Q: What does r2SCAN meta-GGA give for yttrium copper germanide (YCuGe) (space group P63/mmc, no. 194)?
A: The Ge-site Vzz is 0.52 ×10²¹ V/m², the η of the EFG at Ge is 0.00, the magnitude of e²qQ/h at the Ge site is 2.48 MHz and the highest-frequency Ge NQR line is 0.413 MHz.

Q: What does r2SCAN meta-GGA give for intermetallic VFePd2 (space group P4/mmm, no. 123)?
A: The V-site Vzz is -1.47 ×10²¹ V/m², the η of the EFG at V is 0.00, the magnitude of e²qQ/h at the V site is 1.84 MHz, the highest-frequency V NQR line is 0.395 MHz, the Fe-site Vzz is 1.57 ×10²¹ V/m² and the η of the EFG at Fe is 0.00.

Q: What does r2SCAN meta-GGA give for CsTlBe2F8 (space group C2/m)?
A: The Be-site Vzz is -0.43 ×10²¹ V/m², the η of the EFG at Be is 0.13, the magnitude of e²qQ/h at the Be site is 0.545 MHz and the highest-frequency Be NQR line is 0.273 MHz.

Task: estimate the r2SCAN+rVV10 result for KNb2PS10 (space group Pca21, no. 29).
Answer: K-site Vzz -1.51 ×10²¹ V/m², η of the EFG at K 0.73, magnitude of e²qQ/h at the K site 2.20 MHz, highest-frequency K NQR line 1.19 MHz, P-site Vzz -2.76 ×10²¹ V/m² and η of the EFG at P 0.69